We ran vdW-DF on a neutral S monovacancy (site 2 of 2) in titanium(IV) sulfide (TiS2) (space group I4/m, No. 87) (supercell of 36 atoms, under sulfur-rich conditions) (remark: doubtful: it includes the strain energy of another functional's geometry) and found that its E_form is 2.44 eV.
When a neutral Ca vacancy (site 1 of 2) in Ca3Mg4La (space group P4/mmm) (32-atom cell) is calculated with LDA, the D(E) averaged from about 0.4 eV below to about 0.4 eV above EF is 0.912 states/eV per atom.
We ran EAM (force field) on MoWNi8 (space group P2/m) and found that its volume is 12.3 Å³ per atom.
We ran r2SCAN on the (100) surface of Zr2MoGe2 (space group P4/mbm) (10.2 Å film) and found that its mean nearest-neighbour (NN) spacing is 2.660 Å, its separation of the film's two opposite outermost atomic planes is 9.077 Å and its minimum nearest-neighbour distance is 2.548 Å.
When the Ca2ZrO4(100) surface (space group Pbam, No. 55) (8.5 Å thin film) is calculated with HSE06, the theoretical minimum direct band gap is 3.592 eV.
We ran HSE06 on the (11-20) surface of KCrOsO6 (space group P312) (5.1 Å film) (remark: not the ground state; doubtful: this k-mesh is coarse for a metal) and found that its ionization potential (IP) is 6.89 eV.
When MgNbCo2 (space group P4/mmm, No. 123) is calculated with r2SCAN, the total magnetic moment per atom is 0.33 Bohr magnetons per atom.
When the Ra2PbTeO6(110) surface (space group Fm-3m, No. 225) (12.3 Å thin film) is calculated with HISS, the electron affinity (EA) is 2.62 eV.
We ran PBEsol on Cs at the Ba position in Ba2Zn6Sn3 (space group P31m, No. 157) (1/6 substitution) and found that its ΔE_sub is 1.89 eV.
We ran LDA on F at the O position (next to 5 Cd and 1 Zn) in ordered Mg0.375Cd0.5Zn0.125O (space group Pmm2, No. 25) (12.5% F-doped) and found that its theoretical energy of the lowest unoccupied state relative to the highest occupied state is 0.000 eV.
When Pb at the Ge position in germanium diiodide (GeI2) (space group P63mc, No. 186) (1/8 substitution) is calculated with r2SCAN+rVV10, the ΔE_sub is -1.12 eV.
When a neutral Hf-on-Al antisite in Hf3Rh2NiInAl2 (space group Cm) (27-atom cell) is calculated with r2SCAN, the D(E) averaged from about 0.4 eV below to about 0.4 eV above EF is 0.439 states/eV per atom.